Computed values

MgIrB (P6₂22, no. 180)
functional: r²SCAN
E_f: -0.51 eV per atom

Cu₂Hg₂Zn (I4/mmm, no. 139)
functional: r²SCAN
E_f: 0.09 eV per atom

NaLa₁₀Ni₂Ru₈Si₈O (Amm2, no. 38)
functional: r²SCAN
E_f: -0.87 eV per atom

CoN (F4̄3m, no. 216)
functional: r²SCAN
E_f: 0.11 eV per atom

(NH₄)₆Tl₃Mg₈OsF₂₇ (R3̄, no. 148)
functional: HSE06
E_f: -1.94 eV per atom

BiNiO₃ (R3c, no. 161)
functional: r2SCAN+U
E_f: -1.14 eV per atom

Ir₂Te₃ (R3̄c, no. 167)
functional: r²SCAN
E_f: -0.26 eV per atom

NaY₂Al₃Hf₂O₁₂ (I4₁/acd, no. 142)
functional: r²SCAN
E_f: -3.52 eV per atom

PbAu₇TcSb₇F₄₈ (P1, no. 1)
functional: r2SCAN+rVV10
E_f: -2.04 eV per atom

Li₃Ca₃Nd₃Mg₁₇Zn₃ (R3m, no. 160)
functional: r²SCAN
E_f: -0.12 eV per atom

RbMg₂BiTe (Pnma, no. 62)
functional: r2SCAN+rVV10
E_f: -0.80 eV per atom

NaAlTe₂ (I4/mcm, no. 140)
functional: r²SCAN
E_f: -0.82 eV per atom

Ag₂In₂SeS₃ (C2, no. 5)
functional: r2SCAN+rVV10
E_f: -0.54 eV per atom

LaMnSb2 (P4/nmm)
functional: r²SCAN
E_f: -0.86 eV per atom

Zn4TeSeS2 (I-4)
functional: r²SCAN
E_f: -0.81 eV per atom

Tl2S (P63/mmc)
functional: r2SCAN+rVV10
E_f: -0.40 eV per atom
expt.: Tl2S (R-3): formation enthalpy -97.1 kJ/mol (298 K)

HgIn₂S₄ (Fd3̄m, no. 227)
functional: r2SCAN+rVV10
E_f: -0.65 eV per atom

Pb3Ir3O11 (Pn-3)
functional: r²SCAN
E_f: -0.99 eV per atom

Sc₂Zr₃In₁₀Sn₅ (F222, no. 22)
functional: r²SCAN
E_f: -0.31 eV per atom

GdCuMg7Hg23Te32 (Cm)
functional: r2SCAN+rVV10
E_f: -0.38 eV per atom

CuAl₅TeS₇ (P3̄m1, no. 164)
functional: r2SCAN+rVV10
E_f: -1.07 eV per atom

V₁₄Mo₁₄O₇₆Te (P1, no. 1)
functional: r2SCAN+rVV10
E_f: -2.20 eV per atom

Cs₃LaH₆ (Fm3̄m, no. 225)
functional: HSE06
E_f: -0.23 eV per atom

NaTaW₃O₁₂ (C2/c, no. 15)
functional: HSE06
E_f: -2.30 eV per atom

ZnSeO3 (Pnma)
functional: r2SCAN+rVV10
E_f: -1.21 eV per atom
expt.: ZnSeO3 (phase not stated): formation enthalpy -155.9 kcal/mol (298 K)

Ti₄C₃Cl (P6₃/mmc, no. 194)
functional: r²SCAN
E_f: -1.06 eV per atom

Ag₄Zn₄Sn₃O₁₂ (R3m, no. 160)
functional: HSE06
E_f: -1.13 eV per atom

Sc₃Hf₆Co₈ (I4/mmm, no. 139)
functional: r²SCAN
E_f: -0.36 eV per atom

Cs₃Ga₇Si₆Sb₄ (F4̄3m, no. 216)
functional: r2SCAN+rVV10
E_f: -0.19 eV per atom

Ga₈SbBr₈Cl₇ (C2, no. 5)
functional: rev-vdW-DF2
E_f: -0.81 eV per atom

ZnAl₂O₄ (R3m, no. 160)
functional: HSE06
E_f: -2.75 eV per atom
expt.: ZnAl2O4 (cubic, Fd-3m): formation enthalpy -2071.1 kJ/mol (298 K)

Ag₂HgSiSe₂S₂ (C2, no. 5)
functional: r²SCAN
E_f: -0.37 eV per atom